Within HSE06, CsLiHgTe₂ (I4̄m2) is found to have a formation energy of -0.9 eV per atom.
SrB2O4 (Cccm) was studied in HSE06, where its calculated band gap equals 6.7 eV.
GeSi13 (R3m) was studied in PBEsol (remark: without LO-TO splitting), where its highest zone-center phonon frequency equals 505 cm⁻¹.
Within HSE06, TaPt (P4/nmm) (-3% biaxial strain parallel to (100)) is found to have a volume of 16 Å³ per atom.
Ga₂AlInP₄ (Amm2) was studied in PBEsol, where its formation energy equals -0.4 eV per atom.
PtRhCu₂ (Cmmm) (in the unit cell of PtAgCu₂) was studied in OFR2, where its calculated band gap equals 0.0 eV.
Within PET-OMAD-S (machine-learned potential), Y₂Ag₂Se₃S (Cm) is found to have a formation energy of -1.2 eV per atom.
Within PBEsol, AgZn₂GaO₄ (I4̄2m) is found to have a bulk modulus of 134 GPa.
MgCd₂ZnTe₄ (R3m) was studied in BEEF-vdW, where its hole mass (harmonic mean over directions) equals 0.203 m_e.
stannite Cu₂CdGeTe₄ (uniaxial strain ∥ [001]: +0.8%) was studied in PBEsol, where its energy relative to the unstrained cell equals 0.207 meV/atom and its uniaxial stress, positive in tension equals 0.294 GPa.
LaPtGa3 (Fmm2) was studied in HSE06, where its volume equals 20 Å³ per atom.
Sc₂HfAg (P4/mmm) was studied in r2SCAN, where its volume equals 22 Å³ per atom.
Within r2SCAN, PbTi₂O₅ (Pmmn) (at a pressure of 6 GPa) (remark: without LO-TO splitting) is found to have a highest zone-center phonon frequency of 781 cm⁻¹.
CaZnO₂ (P4̄m2) was studied in PBEsol0+SOC, where its calculated smallest direct gap equals 4.105 eV.
Within r2SCAN, Ca₂AuCu (Fm3̄m) is found to have a lowest optical phonon at the zone centre (negative if imaginary) of 58.85 cm⁻¹, an electron-phonon coupling constant λ of 0.425 and an electrons' mean free path at 300 K of 7.585 nm.
Within PBEsol, Hg3PI3 (Pm) is found to have a hole mass (harmonic mean over directions) of 0.221 m_e, a shear modulus (Hill average) of 6.26 GPa, a Young's modulus (Hill average) of 16.75 GPa, a Poisson's ratio (Hill average) of 0.339 and a longitudinal speed of sound in a polycrystal of 1.933 km/s.